Computed values

Compound & Symmetry & System & Theory & Remark & Highest zone-center phonon [cm-1] & measured \\
\hline
cubic diamond (C) & - & +0.8% uniaxial strain parallel to [001] & PBE & without LO-TO splitting & 1295 & unstrained C (diamond, Fd-3m): highest zone-centre phonon = 1332 cm⁻¹ (single crystal, T2g, Raman) \\
Ti-Rh-Ir-Al compound TiRhIrAl & P4mm, no. 99 & - & MACE-MPA-0 (machine-learned potential) & without LO-TO splitting & 341 & - \\
tantalum boride TaB & Cmcm, no. 63 & - & PET-OMAD-S (machine-learned potential) & without LO-TO splitting & 604 & - \\
NbIr2Al & P4/mmm & - & LDA & without LO-TO splitting & 364 & - \\
indium gallium nitride InGa$_{2}$N$_{3}$ & P3m1, no. 156 & - & PET-OMAD-S (machine-learned potential) & without LO-TO splitting & 683 & - \\
CaPd2Si2 & I4/mmm & - & PBEsol & without LO-TO splitting & 399 & - \\
Nb$_{2}$TiCN$_{2}$ & P$\bar{6}$m2, no. 187 & - & r²SCAN & without LO-TO splitting & 651 & - \\
rock-salt TaC & - & external pressure of 4 GPa & PBEsol & without LO-TO splitting & 578 & - \\
HgZnS2 & P3m1 & - & PBE & without LO-TO splitting & 307 & - \\
CdAuSn & P63/mmc & - & PBEsol & without LO-TO splitting & 149 & - \\
α-Hf & - & - & PBE & without LO-TO splitting & 97 & - \\
Ag-Cd compound AgCd & Pm$\bar{3}$m, no. 221 & - & PET-OMAD-S (machine-learned potential) & without LO-TO splitting & 138 & - \\
PbFCl-type BaFI & - & - & PBEsol & without LO-TO splitting & 245 & - \\
Pt-Cu-Al compound Pt$_{2}$CuAl & I$\bar{4}$m2, no. 119 & - & PBEsol & without LO-TO splitting & 238 & - \\
hcp La & - & - & PET-OMat-S (machine-learned potential) & without LO-TO splitting & 40 & - \\
AlB2-type TiB2 & P6/mmm & -1.2% uniaxial strain along [1-100] & PBEsol & without LO-TO splitting & 938 & - \\